HSE06 on r2SCAN geometries gives an O atom (bonded to 2 In and 1 Ga; 3.22 Å from the defect) at an O vacancy (charge 0; the missing O was bonded to 2 In and 1 Zn; nearest metals Zn at 1.6 Å, In at 1.9 Å, In at 1.9 Å, Ga at 3.3 Å and Zn at 3.6 Å) in amorphous InGaZnO4 cooled from the melt at 3 K/ps (remark: such values missed their lab check; a learned potential made the glass) a quadrupole coupling C_Q of ¹⁷O of 6.01 MHz.